DFT results

Task: estimate the DFT-PBEsol result for C2Hf3N2Ti (P-6m2).
Answer: volume 11.4 Å³ per atom

Task: estimate the Tersoff (force field) result for CSi5 (P3m1) ((0001) in-plane biaxial strain of +0.8%).
Answer: volume 16.5 Å³ per atom

Q: What does AM05 give for AlTiZnGa (Pmmm)?
A: The volume is 14.7 Å³ per atom.

Task: estimate the DFT-PBEsol result for C8Ca3Mg (Immm).
Answer: volume 15.8 Å³ per atom

Task: estimate the PET-OMat-S (machine-learned potential) result for I3Rb2Tl (Immm) ((001) in-plane biaxial strain of +1.5%).
Answer: volume 50.9 Å³ per atom

Q: What does DFT-PBEsol give for Ir4NiSi2 (R-3m) ((0001) in-plane biaxial strain of +1.5%)?
A: The volume is 13.7 Å³ per atom.

Task: estimate the TM result for AsCsK2 (Fm-3m).
Answer: volume 34.4 Å³ per atom

Task: estimate the WC result for CsN2 (I4/mmm).
Answer: volume 24.1 Å³ per atom

Q: What does MACE-MPA-0 (machine-learned potential) give for CaLaAuIn (F-43m)?
A: The volume is 27.8 Å³ per atom.

Task: estimate the PET-MAD-S 1.6+D3(BJ) (machine-learned potential) result for BiBrCaMg (R-3m).
Answer: volume 30.2 Å³ per atom

Task: estimate the DFT-r2SCAN result for AlO6ScW (P-31c).
Answer: volume 10.4 Å³ per atom

Task: estimate the HISS result for Mo3NbTi2 (Amm2).
Answer: volume 16.0 Å³ per atom

Q: What does PET-OMat-S (machine-learned potential) give for CrMoNi10 (I4/mmm)?
A: The volume is 11.2 Å³ per atom.

Q: What does vdW-DF3-opt1 give for AlB2N2P (I-4m2) (at 20 GPa)?
A: The volume is 8.7 Å³ per atom.

Q: What does HSE12s give for Al3NiRh2 (P4/mmm)?
A: The volume is 12.5 Å³ per atom.

Q: What does GFN1-xTB (tight binding) give for In3P2As (C2/m)?
A: The volume is 27.9 Å³ per atom.